According to HSE06 on r2SCAN geometries, an O atom (bonded to 3 In; to 3 In and 1 Ga without the defect; 3.33 Å from the defect) at an O vacancy holding one H (charge -1; as H on metal; the missing O was bonded to 2 In and 1 Ga; nearest metals In at 1.9 Å, In at 2.0 Å, Ga at 2.8 Å, In at 3.4 Å and In at 3.4 Å) in a-In-Ga-O (cation ratio In:Ga = 2:1) (remark: such values missed their lab check; a learned potential made the glass; it may ionize in a larger cell; metals trap two of the electrons, and in HSE06 such forms are almost never as stable as charge +1; includes a lasting rearrangement of the glass) has a C_Q (e²qQ/h) of ¹⁷O of 5.25 MHz.
According to HSE06 on r2SCAN geometries, an O atom (bonded to 2 In and 2 Zn; 3.06 Å from the defect) at an O vacancy holding two H (charge +2; as one H on metal and a hydroxyl; the missing O was bonded to 3 In and 1 Zn; nearest metals Zn at 1.8 Å, In at 2.2 Å, In at 2.3 Å, In at 2.8 Å and In at 3.0 Å) in a-In-Zn-O (cation ratio In:Zn = 1:1) (remark: such values missed their lab check; a learned potential made the glass) has a C_Q (e²qQ/h) of ¹⁷O of 3.50 MHz.
According to LAK on r2SCAN geometries, an O atom (bonded to 2 Ga and 1 Zn; 3.98 Å from the defect) at interstitial H (charge -1; as a hydroxyl; nearest metals Ga at 2.4 Å, Zn at 2.5 Å, Zn at 3.1 Å, Ga at 3.1 Å and Zn at 3.2 Å) in a-Ga-Zn-O (cation ratio Ga:Zn = 2:1) (remark: such values missed their lab check; a learned potential made the glass; it may ionize in a larger cell; metals trap two of the electrons) has a C_Q (e²qQ/h) of ¹⁷O of 4.70 MHz.
According to LAK on r2SCAN geometries, an O atom (bonded to 1 Ga and 2 Zn at 1.84 to 2.02 Å) in amorphous In-Ga-Zn oxide (In:Ga:Zn = 1:4:1) (defect-free, quenched sample 3) (remark: such values missed their lab check; a learned potential made the glass) has a C_Q (e²qQ/h) of ¹⁷O of 3.14 MHz.